First-principles data

## amorphous In-Ga-Zn-O (In:Ga:Zn = 3:1:1), In atom (with a share of the trapped electrons; neighbours O at 2.12, 2.19, 2.21, 2.27 and 2.34 Å; nearest metal In at 2.93 Å; 2.08 Å from the defect) at an O vacancy (charge 0; the missing O was bonded to 3 In and 1 Zn; nearest metals In at 2.0 Å, In at 2.1 Å, Zn at 2.5 Å, In at 2.7 Å and Zn at 2.9 Å)
r2SCAN results
remark: not checked against measurements; a learned potential made the glass; it may ionize in a larger cell; with the core hole its sign may differ
initial-state In 1s core-level binding energy shift relative to the In average in the defect-free film: 0.23 eV
change in the atom's initial-state In 1s binding energy on introducing the defect: 0.18 eV

## amorphous indium gallium oxide with an atomic In:Ga ratio of 1:5, In atom (with a share of the trapped electrons; neighbours O at 2.18, 2.19, 2.19, 2.21 and 2.53 Å; nearest metal In at 2.86 Å; 3.7 Å from the defect) at interstitial H (charge -1; as a hydroxyl; nearest metals Ga at 2.5 Å, Ga at 2.6 Å, Ga at 2.8 Å, Ga at 3.0 Å and Ga at 3.2 Å)
r2SCAN results
remark: not checked against measurements; a learned potential made the glass; metals trap two of the electrons, and in HSE06 such forms are almost never as stable as charge +1; includes a lasting rearrangement of the glass; without the cell's charged background, about 0.2 eV higher per unit of positive charge; with the core hole its sign may differ
initial-state In 1s core-level binding energy shift relative to the In average in the defect-free film: 0.17 eV
change in the atom's initial-state In 1s binding energy on introducing the defect: -0.01 eV

## amorphous In-Ga-Zn-O (In:Ga:Zn = 5:1:3), In atom (bonded to 6 O; 2.52 Å from the defect) at interstitial H (charge -1; as a hydroxyl; nearest metals In at 2.3 Å, Zn at 2.5 Å, In at 2.5 Å, In at 2.7 Å and Zn at 3.0 Å)
r2SCAN results
remark: not checked against measurements; a learned potential made the glass; metals trap two of the electrons, and in HSE06 such forms are almost never as stable as charge +1; includes a lasting rearrangement of the glass; without the cell's charged background, about 0.2 eV higher per unit of positive charge; with the core hole its sign may differ
initial-state In 1s core-level binding energy shift relative to the In average in the defect-free film: 0.04 eV
change in the atom's initial-state In 1s binding energy on introducing the defect: -0.20 eV

## amorphous In-Ga-Zn-O (In:Ga:Zn = 3:2:1), In atom (bonded to 6 O; 2.86 Å from the defect) at interstitial H (charge -1; as a hydroxyl; nearest metals Ga at 2.3 Å, In at 2.3 Å, In at 2.6 Å, In at 2.9 Å and Ga at 2.9 Å)
r2SCAN results
remark: not checked against measurements; a learned potential made the glass; it may ionize in a larger cell; metals trap two of the electrons, and in HSE06 such forms are almost never as stable as charge +1; without the cell's charged background, about 0.2 eV higher per unit of positive charge; with the core hole its sign may differ
initial-state In 1s core-level binding energy shift relative to the In average in the defect-free film: -0.23 eV
change in the atom's initial-state In 1s binding energy on introducing the defect: -0.02 eV

## underdense amorphous InGaZnO<sub>4</sub> of density 5.24 g/cm³, In atom (bonded to 6 O; to 5 O without the defect; 2.60 Å from the defect) at interstitial H (charge +1; as a hydroxyl; nearest metals Ga at 2.4 Å, In at 2.6 Å, Zn at 2.7 Å, Ga at 2.9 Å and Zn at 3.4 Å)
r2SCAN results
remark: not checked against measurements; a learned potential made the glass; without the cell's charged background, about 0.2 eV higher per unit of positive charge; with the core hole its sign may differ
initial-state In 1s core-level binding energy shift relative to the In average in the defect-free film: 0.19 eV
change in the atom's initial-state In 1s binding energy on introducing the defect: 0.33 eV

## amorphous In-Ga-Zn oxide (In:Ga:Zn = 3:1:2), In atom (neighbours O at 2.08, 2.16, 2.20 and 2.29 Å; H at 1.79 Å; nearest metal In at 3.01 Å; 1.79 Å from the defect) at an O vacancy holding two H (charge 0; as two H on metals; the missing O was bonded to 4 In; nearest metals In at 2.1 Å, In at 2.2 Å, In at 2.5 Å, In at 2.5 Å and Ga at 3.6 Å)
r2SCAN results
remark: not checked against measurements; a learned potential made the glass; with the core hole its sign may differ
initial-state In 1s core-level binding energy shift relative to the In average in the defect-free film: 0.38 eV
change in the atom's initial-state In 1s binding energy on introducing the defect: -0.28 eV

## amorphous indium zinc oxide with an atomic In:Zn ratio of 2:1, In atom (bonded to 6 O; 2.87 Å from the defect) at an O vacancy with one H 3.1 Å away (charge -1; as H on metal; the missing O was bonded to 3 In; the metals nearest to the vacant site are In at 1.5 Å, In at 2.1 Å, In at 2.4 Å, Zn at 2.4 Å and In at 3.6 Å)
r2SCAN results
remark: not checked against measurements; a learned potential made the glass; it may ionize in a larger cell; metals trap two of the electrons, and in HSE06 such forms are almost never as stable as charge +1; includes a lasting rearrangement of the glass; without the cell's charged background, about 0.2 eV higher per unit of positive charge; with the core hole its sign may differ
initial-state In 1s core-level binding energy shift relative to the In average in the defect-free film: 0.15 eV
change in the atom's initial-state In 1s binding energy on introducing the defect: -0.23 eV

## amorphous In-Ga oxide (In:Ga = 2:1), In atom (bonded to 6 O; 3.26 Å from the defect) at an O vacancy holding one H (charge +1; as H on metal; the missing O was bonded to 1 In and 2 Ga; nearest metals Ga at 1.8 Å, Ga at 2.0 Å, In at 2.6 Å, In at 3.3 Å and In at 3.3 Å)
r2SCAN results
remark: not checked against measurements; a learned potential made the glass; without the cell's charged background, about 0.2 eV higher per unit of positive charge; with the core hole its sign may differ
initial-state In 1s core-level binding energy shift relative to the In average in the defect-free film: 0.27 eV
change in the atom's initial-state In 1s binding energy on introducing the defect: 0.00 eV